Crystal & Symmetry & System & Functional & Result \\
\hline
N$_3$ScY$_2$ & P-3m1, trigonal & La incorporated on the Y sublattice, 1 out of 18 & HSE06 & computed widest gap near the Fermi level 0.980 eV; computed gap between filled and empty levels 0.980 eV \\
ordered MgIn$_{0.5}$Ga$_{0.5}$ & P4/mmm, tetragonal & - & PBEsol & density of states within about 0.4 eV of the Fermi level 0.379 states/eV per atom \\